First-principles data

alpha-cristobalite SiO2 (101) surface, single silanol coverage 4.9 /nm², reaction O-HfCl3* + MeOH → O-HfCl2(OMe)* + HCl (co-reactant's ligand exchange; following O-H* + HfCl4 → O-HfCl3* + HCl; the grafted Hf is bonded to one O and one OH of the surface), slab model with a 1.63 nm² lateral cell | transition-state theory on ωB97M-V//r2SCAN+rVV10 (remark: r2SCAN+rVV10 missed its lab check on barriers; the products lie above the transition state) | log10 of the rate in s⁻¹ per unoccupied site for gas-phase reactant at 1 Torr crossing the barrier at 300 °C: 0.9 | log10 of the rate in s⁻¹ per unoccupied site for gas-phase reactant at 1 Torr crossing the barrier at 400 °C: 0.9 | base-10 logarithm of the rate constant (s⁻¹) at 100 °C, with the adsorbed state as the initial state: -2.3 | base-10 logarithm of the rate constant (s⁻¹) at 200 °C, with the adsorbed state as the initial state: 0.9 | base-10 logarithm of the rate constant (s⁻¹) at 300 °C, with the adsorbed state as the initial state: 2.9 | base-10 logarithm of the rate constant (s⁻¹) at 400 °C, with the adsorbed state as the initial state: 4.3
clean Si(001)-2x1, reaction SiH2Cl2(g) → SiHCl2* + H* (dissociative adsorption) at the two atoms of one dimer (bare Si and bare Si), slab model with a 2.36 nm² lateral cell | transition-state theory on rev-vdW-DF2//r2SCAN+rVV10 (remark: r2SCAN+rVV10 missed its lab check on barriers) | log10 of the rate in s⁻¹ per unoccupied site for gas-phase reactant at 1 Torr crossing the barrier at 400 °C: 2.0 | log10 of the rate in s⁻¹ per unoccupied site for gas-phase reactant at 1 Torr crossing the barrier at 600 °C: 1.9 | log10 of the rate in s⁻¹ per unoccupied site for gas-phase reactant at 1 Torr crossing the barrier at 800 °C: 1.9 | log10 of the rate in s⁻¹ per unoccupied site for gas-phase reactant at 1 Torr crossing the barrier at 1000 °C: 1.9 | base-10 logarithm of the rate constant (s⁻¹) at 400 °C, with the adsorbed state as the initial state: 10.6 | base-10 logarithm of the rate constant (s⁻¹) at 600 °C, with the adsorbed state as the initial state: 11.0
Si0.5Ge0.5(100)-(2×1):H (one H per dimer atom), etch step (*Ge)(*Si)SiF2 + HF(g) → (*Ge)SiF3 + *SiH (HF breaking the Si-Si back bond; once the site has reacted with 1 HF), at the Si that starts bonded to F at 1.60, F at 1.61, Si at 2.35 and Ge at 2.39 Å, whose 2.35 Å bond breaks, 1.22 nm² cell | transition-state theory on HSE06-D3(BJ)//r2SCAN+rVV10 with a ωB97M-V cluster correction (remark: r2SCAN+rVV10 missed its lab check on barriers; one random arrangement of the alloy) | log10 of the forward rate per vacant site (s⁻¹) from the gas at a reactant partial pressure of 1 Torr and 25 °C: -21.0 | log10 of the forward rate per vacant site (s⁻¹) from the gas at a reactant partial pressure of 1 Torr and 250 °C: -10.7 | log10 of the forward rate per vacant site (s⁻¹) from the gas at a reactant partial pressure of 1 Torr and 600 °C: -5.1 | log10 of the forward rate constant (s⁻¹) at 25 °C, starting from the adsorbed reactant: -15.2 | log10 of the forward rate constant (s⁻¹) at 250 °C, starting from the adsorbed reactant: -3.5
H/Ge(111) at a coverage of one H on every top-layer Ge atom, etch step (*Ge)3GeH + HBr(g) → (*Ge)3GeBr + H2(g) (HBr replacing H), simulation box with 1.25 nm² in-plane area | transition-state theory on rev-vdW-DF2//r2SCAN+rVV10 (remark: r2SCAN+rVV10 missed its lab check on barriers) | log10 of the forward rate per vacant site (s⁻¹) from the gas at a reactant partial pressure of 1 Torr and 25 °C: -8.8 | log10 of the forward rate per vacant site (s⁻¹) from the gas at a reactant partial pressure of 1 Torr and 250 °C: -3.4 | log10 of the forward rate per vacant site (s⁻¹) from the gas at a reactant partial pressure of 1 Torr and 600 °C: -0.4 | log10 of the forward rate constant (s⁻¹) at 25 °C, starting from the adsorbed reactant: -1.7 | log10 of the forward rate constant (s⁻¹) at 250 °C, starting from the adsorbed reactant: 4.6